Simulation summary

β-Ga2O3(010) prehydroxylated to 5.8 terminal and 5.8 bridging OH per nm² and then modified by exchanging 5.8 OH per nm² for Br, removal of one surface atom as GaBr3(g), in-plane supercell area: 1.37 nm2 by RPBE//r²SCAN+rVV10 (remark: not checked against measurements; an upper bound) -> removal energy at the easiest site found, with any ligands taken from the surface 0.72 eV
bare GaN(10-10) following fluorine adsorption, 12.2 × 10¹⁴ cm⁻² F added, removal of one surface atom as GaF3(g), in-plane supercell area: 0.99 nm2 by RPBE//r²SCAN+rVV10 (remark: not checked against measurements; a rebuilt layer, which a real surface needn't reach; an upper bound) -> removal energy at the easiest site found, with any ligands taken from the surface 2.36 eV
amorphous HfO2 with 6.7 OH per nm², after adsorbing 6.7 HF per nm², removal of one surface atom as HfF4(g), 1.20 nm² cell by rev-vdW-DF2//r²SCAN+rVV10 (remark: not checked against measurements; a rebuilt layer, which a real surface needn't reach; an upper bound; one patch of a glass that a learned potential made) -> removal energy at the easiest site found, with any ligands taken from the surface 5.43 eV
initially bare Ag(111), after adsorbing 1.2 Cl per nm², removal of one surface atom as Ag(g), 0.86 nm² cell by RPBE//r²SCAN+rVV10 (remark: not checked against measurements; an upper bound) -> removal energy at the easiest site found, with any ligands taken from the surface 2.31 eV
AlN(10-10), with one OH on each top Al and one H on each top N, after adsorbing 8.6 HCl per nm², removal of one surface atom as NH3(g), in-plane supercell area: 0.93 nm2 by rev-vdW-DF2//r²SCAN+rVV10 (remark: not checked against measurements; a rebuilt layer, which a real surface needn't reach; an upper bound; the starting surface has a lower form) -> removal energy at the easiest site found, with any ligands taken from the surface 1.60 eV
copper (111) surface, bare before adsorption, with 6.1 × 10¹⁴ N atoms/cm² adsorbed, removal of one surface atom as Cu(g), in-plane supercell area: 0.66 nm2 by r²SCAN+rVV10 (remark: not checked against measurements; a rebuilt layer, which a real surface needn't reach; an upper bound) -> removal energy at the easiest site found, with any ligands taken from the surface 3.54 eV
hydroxylated rutile SnO2(110), with 4.7 terminal OH and 4.7 bridging OH per nm², after adsorbing 6.2 HF per nm², removal of one surface atom as SnF4(g), in-plane supercell area: 1.29 nm2 by RPBE//r²SCAN+rVV10 (remark: not checked against measurements; an upper bound; sensitive to the slab's thickness) -> removal energy at the easiest site found, with any ligands taken from the surface 3.45 eV
Si(100)-(2×1), with one H on each dimer atom, after replacing 5.1 H per nm² by I, removal of one surface atom as SiI(g), 1.18 nm² cell by HSE06//r²SCAN+rVV10 (remark: not checked against measurements; an upper bound) -> removal energy at the easiest site found, with any ligands taken from the surface 5.80 eV
initially bare α-Al2O3(0001) slab carrying 7.3 adsorbed HBr per nm², removal of one surface atom as AlBr3(g), in-plane supercell area: 1.37 nm2 by rev-vdW-DF2//r²SCAN+rVV10 (remark: not checked against measurements; a rebuilt layer, which a real surface needn't reach; an upper bound) -> removal energy at the easiest site found, with any ligands taken from the surface 0.81 eV
initially bare Ni(110), after adsorbing 5.9 H per nm², removal of one surface atom as Ni(g), 0.68 nm² cell by rev-vdW-DF2//r²SCAN+rVV10 (remark: not checked against measurements; an upper bound; its electronic state is in doubt) -> removal energy at the easiest site found, with any ligands taken from the surface 5.38 eV
initially bare Ge(100), with buckled dimers (p(2×2)), after adsorbing 3.1 Br per nm², removal of one surface atom as GeBr2(g), 1.28 nm² cell by r²SCAN+rVV10 (remark: not checked against measurements; an upper bound) -> removal energy at the easiest site found, with any ligands taken from the surface 3.84 eV
aluminum (111) surface, bare before adsorption, with 1.2 × 10¹⁴ S atoms/cm² adsorbed, removal of one surface atom as Al(g), in-plane supercell area: 0.83 nm2 by RPBE//r²SCAN+rVV10 (remark: not checked against measurements; an upper bound) -> removal energy at the easiest site found, with any ligands taken from the surface 3.80 eV
molybdenum (110) surface, bare before adsorption, with 14.3 × 10¹⁴ F atoms/cm² adsorbed, removal of one surface atom as MoF4(g), in-plane supercell area: 0.84 nm2 by RPBE//r²SCAN+rVV10 (remark: not checked against measurements; an upper bound) -> removal energy at the easiest site found, with any ligands taken from the surface 3.40 eV
ruthenium (0001) surface, bare before adsorption, with 23.8 × 10¹⁴ O atoms/cm² adsorbed, removal of one surface atom as RuO4(g), in-plane supercell area: 0.76 nm2 by rev-vdW-DF2//r²SCAN+rVV10 (remark: not checked against measurements; a rebuilt layer, which a real surface needn't reach; an upper bound; r2SCAN+rVV10's magnetism here may be an artefact) -> removal energy at the easiest site found, with any ligands taken from the surface 1.84 eV
Si0.5Ge0.5(100)-(2×1), one H per dimer atom, with 4.9 H per nm² then replaced by F, removal of one surface atom as GeF4(g), in-plane supercell area: 1.23 nm2 by RPBE//r²SCAN+rVV10 (remark: not checked against measurements; a rebuilt layer, which a real surface needn't reach; an upper bound; one random arrangement of the alloy) -> removal energy at the easiest site found, with any ligands taken from the surface 5.30 eV
otherwise clean (10-10) surface of β-Si3N4 at an adsorbed HCl coverage of 6.8 nm⁻², removal of one surface atom as SiCl4(g), in-plane supercell area: 1.32 nm2 by r²SCAN+rVV10 (remark: not checked against measurements; a rebuilt layer, which a real surface needn't reach; an upper bound) -> removal energy at the easiest site found, with any ligands taken from the surface 3.29 eV
initially bare bixbyite In2O3(111) surface after replacement of 5.1 O/nm² with Cl (2 Cl per O replaced), removal of one surface atom as InCl3(g), in-plane supercell area: 1.78 nm2 by RPBE//r²SCAN+rVV10 (remark: not checked against measurements; a rebuilt layer, which a real surface needn't reach; an upper bound) -> removal energy at the easiest site found, with any ligands taken from the surface -0.17 eV
bare InP(110) following chlorine adsorption, 12.2 × 10¹⁴ cm⁻² Cl added, removal of one surface atom as PCl3(g), in-plane supercell area: 1.47 nm2 by HSE06//r²SCAN+rVV10 (remark: not checked against measurements; a rebuilt layer, which a real surface needn't reach; an upper bound) -> removal energy at the easiest site found, with any ligands taken from the surface 1.39 eV
reconstructed fluorinated rutile TiO2(110) surface with terminal and bridging F, after adsorption of 1.7 HF/nm², removal of one surface atom as H2O(g), in-plane supercell area: 1.15 nm2 by HSE06//r²SCAN+rVV10 (remark: not checked against measurements; a rebuilt layer, which a real surface needn't reach; an upper bound; sensitive to the slab's thickness) -> removal energy at the easiest site found, with any ligands taken from the surface 1.52 eV
rearranged OH-terminated amorphous InGaZnO4 with 1.7 OH/nm² replaced by Cl, removal of one surface atom as ZnCl2(g), in-plane supercell area: 1.16 nm2 by HSE06//r²SCAN+rVV10 (remark: not checked against measurements; an upper bound; one patch of a glass that a learned potential made) -> removal energy at the easiest site found, with any ligands taken from the surface 3.66 eV
rhodium (100) surface, bare before adsorption, with 7.0 × 10¹⁴ O atoms/cm² adsorbed, removal of one surface atom as RhO2(g), in-plane supercell area: 1.15 nm2 by r²SCAN+rVV10 (remark: not checked against measurements; an upper bound; its electronic state is in doubt) -> removal energy at the easiest site found, with any ligands taken from the surface 6.90 eV
bare NiAl(110) following fluorine adsorption, 26.0 × 10¹⁴ cm⁻² F added, removal of one surface atom as Ni(g), in-plane supercell area: 0.92 nm2 by rev-vdW-DF2//r²SCAN+rVV10 (remark: not checked against measurements; a rebuilt layer, which a real surface needn't reach; an upper bound) -> removal energy at the easiest site found, with any ligands taken from the surface 5.04 eV
4H-SiC(0001), with one H on each top Si atom, after replacing 9.2 H per nm² by F, removal of one surface atom as SiF(g), in-plane supercell area: 0.98 nm2 by r²SCAN+rVV10 (remark: not checked against measurements; a rebuilt layer, which a real surface needn't reach; an upper bound; on the hexagonally stacked one of this polytype's two terraces) -> removal energy at the easiest site found, with any ligands taken from the surface 9.63 eV
clean C(100)-(2×1) surface of diamond, with symmetric dimers, after uptake of 23.7 O atoms/nm², removal of one surface atom as CO(g), in-plane supercell area: 1.01 nm2 by r²SCAN+rVV10 (remark: not checked against measurements; a rebuilt layer, which a real surface needn't reach; an upper bound; r2SCAN+rVV10's magnetism here may be an artefact) -> removal energy at the easiest site found, with any ligands taken from the surface 3.03 eV
platinum (110) surface, bare before adsorption, with 9.2 × 10¹⁴ Cl atoms/cm² adsorbed, removal of one surface atom as PtCl4(g), in-plane supercell area: 0.87 nm2 by rev-vdW-DF2//r²SCAN+rVV10 (remark: not checked against measurements; an upper bound) -> removal energy at the easiest site found, with any ligands taken from the surface 4.27 eV
gold (100) surface, bare before adsorption, with 5.9 × 10¹⁴ Br atoms/cm² adsorbed, removal of one surface atom as Au(g), in-plane supercell area: 1.34 nm2 by r²SCAN+rVV10 (remark: not checked against measurements; an upper bound) -> removal energy at the easiest site found, with any ligands taken from the surface 4.14 eV
monolayer MoS2 with 11.5 S per nm² replaced by O, removal of one surface atom as MoO3(g), in-plane supercell area: 1.40 nm2 by HSE06//r²SCAN+rVV10 (remark: not checked against measurements; an upper bound) -> removal energy at the easiest site found, with any ligands taken from the surface 9.13 eV
fluorinated monoclinic ZrO2(-111) (restructured, F-bearing) after a surface uptake of 1.5 HF nm⁻², removal of one surface atom as H2O(g), in-plane supercell area: 1.33 nm2 by HSE06//r²SCAN+rVV10 (remark: not checked against measurements; an upper bound) -> removal energy at the easiest site found, with any ligands taken from the surface 1.70 eV
Ir(111), with a quarter layer of O in fcc hollows (2×2), after adsorbing 7.9 Cl per nm², removal of one surface atom as IrCl(g), 1.02 nm² cell by rev-vdW-DF2//r²SCAN+rVV10 (remark: not checked against measurements; an upper bound) -> removal energy at the easiest site found, with any ligands taken from the surface 5.85 eV
pristine GaAs(110) after adsorption of 2.2 HF/nm², removal of one surface atom as GaF(g), in-plane supercell area: 1.35 nm2 by r²SCAN+rVV10 (remark: not checked against measurements; an upper bound) -> removal energy at the easiest site found, with any ligands taken from the surface 2.85 eV
initially bare RuAl(110), after adsorbing 4.0 O per nm², removal of one surface atom as RuO4(g), 1.00 nm² cell by r²SCAN+rVV10 (remark: not checked against measurements; an upper bound; r2SCAN+rVV10's magnetism here may be an artefact; this coverage is unstable against its neighbours, or a lower structure was missed) -> removal energy at the easiest site found, with any ligands taken from the surface 11.13 eV
α-quartz SiO2(0001) slab with 3.5 HBr adsorbed per nm² of its initially bare, Si–O–Si-bridged face, removal of one surface atom as H2O(g), in-plane supercell area: 1.44 nm2 by rev-vdW-DF2//r²SCAN+rVV10 (remark: not checked against measurements; a rebuilt layer, which a real surface needn't reach; an upper bound) -> removal energy at the easiest site found, with any ligands taken from the surface 1.38 eV